HSE06 hybrid DFT run on Cd3Zn2Sn (No. 123) (remark: doubtful) finished: D(E) averaged from about 0.2 eV below to about 0.2 eV above EF = 0.269 states/eV per atom
DFT (PBEsol) run on SnGe2Pb5 (No. 160) finished: D(E) averaged from about 0.2 eV below to about 0.2 eV above EF = 0.248 states/eV per atom